Calculated properties

[r2SCAN+SOC] Hf5C4N (I4/m), (001) surface, 6.9 Å film (remark: doubtful: it includes the strain energy of another functional's geometry): γ_surf = 1.87 J/m²
[r2SCAN+rVV10+SOC] (11-20) intermetallic ZrAgAl surface (P-6m2, No. 187), d_slab = 9.0 Å (remark: doubtful: it includes the strain energy of another functional's geometry): γ_surf = 1.92 J/m²
[SevenNet-0 (machine-learned potential)] AgTlO2 (silver thallium oxide) (R-3m, No. 166), (10-10) surface plane, d_slab = 9.9 Å: γ_surf = 0.71 J/m²
[PET-OMat-S (machine-learned potential)] (100) intermetallic Ti2NiAl surface (I4/mmm, No. 139), d_slab = 6.2 Å: γ_surf = 1.72 J/m²
[BLYP] PtAl4Ge (platinum aluminum germanide) (P4/mmm, No. 123), (101) surface plane, d_slab = 3.4 Å (remark: doubtful: it includes the strain energy of another functional's geometry): γ_surf = 0.69 J/m²
[HSE] (11-20) ordered Mg0.25Cd0.75Se0.25Te0.75 surface (P3m1, No. 156), d_slab = 9.0 Å: γ_surf = 0.22 J/m²
[HSE] (010) intermetallic PtNiCu6 surface (C2/m, No. 12), d_slab = 7.3 Å (remark: doubtful: it includes the strain energy of another functional's geometry): γ_surf = 1.57 J/m²
[r²SCAN] (110) Br2 Cl1 In2 K1 surface (I4/mmm, No. 139), d_slab = 9.6 Å: γ_surf = 0.10 J/m²
[r²SCAN] VPtB (vanadium platinum boride) (Cmcm, No. 63), (001) surface plane, d_slab = 5.8 Å: γ_surf = 2.80 J/m²
[GGA-PBEsol] AgIn (P21/m), (100) surface, 6.5 Å film: γ_surf = 0.67 J/m²
[GGA-PBEsol] Cs2ThI6 (Fm-3m), (111) surface, 20.6 Å film: γ_surf = 0.04 J/m²
[PET-MAD-S 1.6 (machine-learned potential)] Y2Al3Si2 (yttrium aluminum silicide) (C2/m, No. 12), (100) surface plane, d_slab = 19.8 Å: γ_surf = 1.22 J/m²